DFT results

Calculations on the reaction Ti(CH3)(Cp)* → Ti(CH3)* + (Cp)* on Si-terminated C54-TiSi2(111) with harmonic transition-state theory on rev-vdW-DF2 (remark: this method missed its lab check on barriers; the surface itself rearranges) yield a log10 of the reverse rate constant in s⁻¹ at 300 °C, per site at unit coverages of 6.2.
Calculations on the reaction Al(hfac)I2* → Al(hfac)I* + I* on Al-terminated θ-CuAl2(001) (hfac: hexafluoroacetylacetonate) with harmonic transition-state theory on optB88-vdW//rev-vdW-DF2 (remark: the same calculation in rev-vdW-DF2 missed its lab check on barriers; an earlier saddle may be higher) yield a log10 of the reverse rate constant in s⁻¹ at 300 °C, per site at unit coverages of 10.7 and a log10 of the reactive uptake coefficient per gas-surface collision at T = 300 °C of 0.0.